Calculated properties

HMnCl3 in P-1
functional: LDA
remark: not the ground state
max. atomic spin moment m<sub>s</sub>: 4.578 Bohr magnetons